| formula | system | functional | remark | ¹⁷O C_Q [MHz] |
|---|---|---|---|---|
| amorphous InGaZnO4 cooled from the melt at 270 K/ps | O atom (bonded to 3 Ga at 1.85 to 1.98 Å), defect-free, quenched sample 6 | r²SCAN with semicore states | such values missed their lab check; a learned potential made the glass | 4.83 |